Calculated properties

[DFT-PBEsol] NbNi (P21/m): formation energy from the elements = -0.18 eV atom⁻¹; vs lab value: NbNi (phase not stated): formation enthalpy = -45.2 kJ/mol
[r²SCAN-L] VTaP2 (P-3m1): formation energy from the elements = -0.82 eV atom⁻¹
[mBEEF] Ba2OsBiO6 (R-3), under 3 GPa (remark: not the ground state): highest spin moment of any atom = 2.094 Bohr magnetons
[CHGNet 0.3.0 (machine-learned potential)] Ni5Al3 (Cmmm), +2% biaxial strain in the (010) plane (remark: doubtful: it relaxed to a cell whose proportions differ from the given one's by over 8%): E(ε) − E(0) = 5.203 meV/atom, mean in-plane stress σ_∥ (positive = tensile) = 3.225 GPa
[DFT-HSE06] VPd3 (Pm-3m), +1.6% biaxial strain in the (111) plane (remark: not the ground state): theoretical band gap = 0.00 eV
[DFT-PBEsol] Zr2C (dizirconium carbide) (P-31m): volume per atom = 16.5 Å³/atom
[optB88-vdW] antiperovskite Sc3InN (Pm-3m), -1.2% uniaxial strain along [110]: lowest zone-centre optic mode frequency (negative when imaginary) = 146.0 cm^-1
[DFT-HSE06] Sc4Ga3N7 (R3m): effective mass of electrons = 0.45 m_e